Computed values

AuCu₃F₈ [P1̄]; DFT-r2SCAN; m_e* (DOS): 14 m₀; 300 K effective density of conduction-band states N_C: 1.3e+21 cm^-3; energy distance to the next-lowest conduction band with the same spin orientation: 0.04 eV; m_h*: 14 m₀; hole density-of-states effective mass: 10 m₀; effective valence band density of states (300 K): 8.2e+20 cm^-3
CeNaS₄Sr₂ [P2/m]; r2SCAN+rVV10; m_e* (DOS): 0.78 m₀; 300 K effective density of conduction-band states N_C: 1.7e+19 cm^-3; energy distance to the next-lowest conduction band with the same spin orientation: 0.48 eV; hole density-of-states effective mass: 30 m₀; effective valence band density of states (300 K): 4.1e+21 cm^-3; spacing between the uppermost valence band and the next one of like spin: 1.56 eV
Na2Zn3(SeO3)4 [C2/c]; DFT-r2SCAN; m_e* (DOS): 5.3 m₀; 300 K effective density of conduction-band states N_C: 3e+20 cm^-3; energy separation to the next conduction band: 0.00 eV; m_h*: 3.9 m₀; hole density-of-states effective mass: 4.6 m₀; effective valence band density of states (300 K): 2.5e+20 cm^-3
ErRb₂S₄Sm [P2/m]; r2SCAN+rVV10; m_e* (DOS): 1.2 m₀; 300 K effective density of conduction-band states N_C: 3.1e+19 cm^-3; energy separation to the next conduction band: 0.01 eV; m_h*: 0.88 m₀; hole density-of-states effective mass: 1.7 m₀; effective valence band density of states (300 K): 5.7e+19 cm^-3
CsTl2AgBr4 [Cmcm]; r2SCAN+rVV10; m_e* (DOS): 1.7 m₀; 300 K effective density of conduction-band states N_C: 5.4e+19 cm^-3; energy separation to the next conduction band: 0.30 eV; m_h*: 0.98 m₀; hole density-of-states effective mass: 1.0 m₀; effective valence band density of states (300 K): 2.6e+19 cm^-3
BaCl₄Cr [C2/m]; r2SCAN+U+rVV10; m_e* (DOS): 11 m₀; 300 K effective density of conduction-band states N_C: 8.9e+20 cm^-3; energy distance to the next-lowest conduction band with the same spin orientation: 1.68 eV; m_h*: 23 m₀; hole density-of-states effective mass: 14 m₀; effective valence band density of states (300 K): 1.3e+21 cm^-3
C₁₁H₁₆BNO₄ [P2₁]; r2SCAN+rVV10; m_e* (DOS): 3.3 m₀; 300 K effective density of conduction-band states N_C: 1.5e+20 cm^-3; energy separation to the next conduction band: 0.07 eV; m_h*: 5.0 m₀; hole density-of-states effective mass: 6.3 m₀; effective valence band density of states (300 K): 4e+20 cm^-3
LaSCl [P4/nmm]; r2SCAN+rVV10; m_e* (DOS): 3.0 m₀; 300 K effective density of conduction-band states N_C: 1.3e+20 cm^-3; energy separation to the next conduction band: 0.05 eV; m_h*: 1.0 m₀; hole density-of-states effective mass: 4.0 m₀; effective valence band density of states (300 K): 2e+20 cm^-3